Formula & Space group & Case & Functional & Remark & Result \\
\hline
vanadium disilicide (VSi$_{2}$) & P6$_{2}$22, No. 180 & vacancy–H defect pair (v$_{V}$–H$_{i}$) & RPBE + defect scattering theory & not checked against measurements; only the initial slope, as a whole at.% may add far less & average residual resistivity per at.% over crystal directions, dilute limit 63.5 μΩ cm per at.% \\
ScAl$_{2}$ & Fd$\bar{3}$m, No. 227 & vacancy–C defect pair (V$_{Sc}$–C$_{i}$), in a hole beside the vacant site & r2SCAN + defect scattering theory & not checked against measurements & residual resistivity per atomic percent in the dilute limit 39.2 μΩ cm per at.% \\
Al$_{3}$Cu$_{2}$ & P$\bar{3}$m1, No. 164 & Cl at a vacancy of Cu near Cu on Al's site, replacing one 2d Al atom & LAK + defect scattering theory & not checked against measurements & average residual resistivity per at.% over crystal directions, dilute limit 31.3 μΩ cm per at.% \\
Al3Y & P63/mmc & interstitial Cl next to a vacancy of Y & PBEsol + defect scattering theory & not checked against measurements; another form may be the real one & average residual resistivity per at.% over crystal directions, dilute limit 54.2 μΩ cm per at.% \\